Computed values

Within DFT (r2SCAN), monoclinic ScTi3N5 in Cm is found to have a net magnetic moment μ of 0.00 μB per atom. Within DFT (r2SCAN), Tl2WO6 in Pbca is found to have a net magnetic moment μ of 0.00 μB per atom. tetragonal Li4SrLa3V6O18 in P4/mmm was studied in DFT (r2SCAN) (remark: the magnetic order is undecided), where its net magnetic moment μ equals 0.00 μB per atom. Within DFT (r2SCAN), orthorhombic Ti4Cr2Ge5 in Ibam is found to have a net magnetic moment μ of 0.00 μB per atom.